[GGA-PBEsol] Al₈Cu₂Ni₃Rh₃ [P4/mmm], neutral Ni on the Cu site (Ni_Cu), 32-atom supercell: average DOS within approximately ±0.4 eV of the Fermi level = 0.403 states/eV per atom
[TASK] ScBiFe2O6 [Amm2], neutral Sc-on-Fe antisite, 30-atom cell (remark: not the ground state): net magnetic moment of the simulation cell (spin only) = 25 μ_B, largest atomic spin magnetic moment = 4.146 μ_B
[HSEsol] Y2ScC [C2/c]: cell volume per atom = 23 Å3/atom
[r2SCAN+D3(BJ)-ATM+SOC] La2GaN3 [C2/c], (001) surface, 5.9 Å film: valence band maximum below the vacuum level = 3.8 eV
[PET-OMAD-S (machine-learned potential)] VWZr₂C₄ [R3m]: C44 = 201.9 GPa, VRH Poisson's ratio = 0.236, polycrystalline longitudinal sound velocity = 7.537 km s⁻¹, S-wave velocity of the polycrystalline material = 4.431 km s⁻¹, θ_D^el = 658.0 K
[r²SCAN] TlSmSe₂ [R3̄m]: cell volume per atom = 30 Å3/atom
[LDA] Ti₅ZrC₆(010) surface [C2/m], 4.6 Å thick film: average DOS within approximately ±0.2 eV of the Fermi level = 0.578 states/eV per atom
[HSE] MoZr₅ [P4/mmm], Mn-on-Zr substitution (Mn_Zr) (next to 4 Mo and 9 Zr), 1/20 substitution (remark: doubtful: the cells may differ in a second way, such as a distortion that only some of them made, so their differences needn't come from the stated change): average DOS within approximately ±0.4 eV of the Fermi level = 0.903 states/eV per atom